Calculated properties

Al2AsP [R3m], -1% biaxial strain in the (0001) plane
functional: LDA
E(ε) − E(0): 2.371 meV atom⁻¹
average in-plane normal stress (+ tensile, − compressive): -1.841 GPa

Cu5NiSn2 [Amm2], -3% biaxial strain in the (010) plane, other dimensions held
functional: PBEsol
remark: doubtful
E(ε) − E(0): 26.48 meV atom⁻¹

CoFeMn2 [P4/mmm], +2% uniaxial strain along [001], other dimensions held
functional: MACE-MPA-0 (machine-learned potential)
E(ε) − E(0): 3.099 meV atom⁻¹
axial stress under uniaxial loading (tensile positive): 4.127 GPa

S3SeW2 [P-3m1], +2.4% biaxial strain in the (0001) plane
functional: SevenNet-0+D3(BJ) (machine-learned potential)
E(ε) − E(0): 16.90 meV atom⁻¹
average in-plane normal stress (+ tensile, − compressive): 5.987 GPa

MoNi6Si6 [P6/mmm], +1.2% biaxial strain in the (0001) plane
functional: MACE-MPA-0 (machine-learned potential)
E(ε) − E(0): 4.249 meV atom⁻¹
average in-plane normal stress (+ tensile, − compressive): 4.651 GPa

Ga3InO6 [Cm], -3% uniaxial strain along [001]
functional: PET-OMat-S (machine-learned potential)
E(ε) − E(0): 3.327 meV atom⁻¹
axial stress under uniaxial loading (tensile positive): -3.042 GPa

HfO8TiZr2 [I-4], +3% biaxial strain in the (001) plane
functional: MACE-MPA-0+D3(BJ) (machine-learned potential)
E(ε) − E(0): 29.91 meV atom⁻¹
average in-plane normal stress (+ tensile, − compressive): 13.81 GPa

MoO3, 2D form, +1.5% biaxial strain in its plane
functional: PET-OMAD-S (machine-learned potential)
E(ε) − E(0): 3.729 meV atom⁻¹
average in-plane stress σ2D (+ tensile, − compressive): 2.130 N/m